Simulation summary

Formula; Symmetry; Case; Theory; on-site force constant of Ba along the softest direction [eV/Å²]; Intermediate principal value of the onsite force-constant tensor Φii of the barium atom [eV/Å²]; on-site spring constant k_max of barium in the direction of greatest stiffness [eV/Å²]
4H-silicon carbide; P6₃mc, hexagonal; Ba(C), 4H polytype, hexagonal (h) C site, charge +2, 2 unpaired electrons; r²SCAN; 9.8; 9.8; 10.3